DFT results

Task: estimate the r²SCAN+D3(BJ) result for orthorhombic Mo4CaBaO8 (Amm2).
Answer: electronic DOS in a window of about ±0.4 eV centered on the Fermi energy 0.298 states/eV per atom and E_mix (ref. CaMo2O4 and BaMo2O4, both Cmcm) 2.107 meV/atom